C6H6N2O3 [P-1] by r2SCAN+rVV10 shifted to the HSE06 gap -> direct-transition absorption onset at α = 1 × 10⁴ cm⁻¹ 4.46 eV, computed excess of the optical onset over the energy gap 0.05 eV, direct-transition absorption onset at α = 10 × 10⁴ cm⁻¹ 4.50 eV, coefficient of direct absorption for 589 nm light 0.00 per μm, limiting efficiency of a 0.5-micrometre-thick solar cell based on the direct absorption spectrum 0.0 %
NiSi(BO3)2 [R-3] by r2SCAN+U shifted to the HSE06 gap -> direct-transition absorption onset at α = 1 × 10⁴ cm⁻¹ 6.00 eV, computed excess of the optical onset over the energy gap 0.22 eV, direct-transition absorption onset at α = 10 × 10⁴ cm⁻¹ 6.51 eV, coefficient of direct absorption for 589 nm light 0.00 per μm, limiting efficiency of a 0.5-micrometre-thick solar cell based on the direct absorption spectrum 0.0 %
C7H12ClO6P [P-1] by r2SCAN+rVV10 shifted to the HSE06 gap -> direct-transition absorption onset at α = 1 × 10⁴ cm⁻¹ 5.40 eV, computed excess of the optical onset over the energy gap 0.10 eV, direct-transition absorption onset at α = 10 × 10⁴ cm⁻¹ 5.50 eV, coefficient of direct absorption for 589 nm light 0.00 per μm, limiting efficiency of a 0.5-micrometre-thick solar cell based on the direct absorption spectrum 0.0 %
Li4As2O7 (lithium pyroarsenate) [P-1] by r2SCAN shifted to the HSE06 gap -> direct-transition absorption onset at α = 1 × 10⁴ cm⁻¹ 6.34 eV, computed excess of the optical onset over the energy gap 0.34 eV, direct-transition absorption onset at α = 10 × 10⁴ cm⁻¹ 6.92 eV, coefficient of direct absorption for 589 nm light 0.00 per μm, limiting efficiency of a 0.5-micrometre-thick solar cell based on the direct absorption spectrum 0.0 %
C3H5N5O6 [P-1] by r2SCAN+rVV10 shifted to the HSE06 gap -> direct-transition absorption onset at α = 1 × 10⁴ cm⁻¹ 3.69 eV, computed excess of the optical onset over the energy gap 0.04 eV, direct-transition absorption onset at α = 10 × 10⁴ cm⁻¹ 3.73 eV, coefficient of direct absorption for 589 nm light 0.00 per μm, limiting efficiency of a 0.5-micrometre-thick solar cell based on the direct absorption spectrum 0.6 %
calcium zinc chloride CaZnCl4 [I4_1/a] by r2SCAN shifted to the HSE06 gap -> direct-transition absorption onset at α = 1 × 10⁴ cm⁻¹ 5.99 eV, computed excess of the optical onset over the energy gap 0.03 eV, direct-transition absorption onset at α = 10 × 10⁴ cm⁻¹ 6.38 eV, coefficient of direct absorption for 589 nm light 0.00 per μm, limiting efficiency of a 0.5-micrometre-thick solar cell based on the direct absorption spectrum 0.0 %
Rb2NaMn3F12 [P-1] by r2SCAN+U shifted to the HSE06 gap -> direct-transition absorption onset at α = 1 × 10⁴ cm⁻¹ 3.65 eV, computed excess of the optical onset over the energy gap 0.02 eV, direct-transition absorption onset at α = 10 × 10⁴ cm⁻¹ 3.91 eV, coefficient of direct absorption for 589 nm light 0.00 per μm, limiting efficiency of a 0.5-micrometre-thick solar cell based on the direct absorption spectrum 0.7 %
hydroboracite (CaMgB6O8(OH)6·3H2O) by r2SCAN shifted to the HSE06 gap -> direct-transition absorption onset at α = 1 × 10⁴ cm⁻¹ 7.93 eV, computed excess of the optical onset over the energy gap 0.58 eV, direct-transition absorption onset at α = 10 × 10⁴ cm⁻¹ 8.87 eV, coefficient of direct absorption for 589 nm light 0.00 per μm, limiting efficiency of a 0.5-micrometre-thick solar cell based on the direct absorption spectrum 0.0 %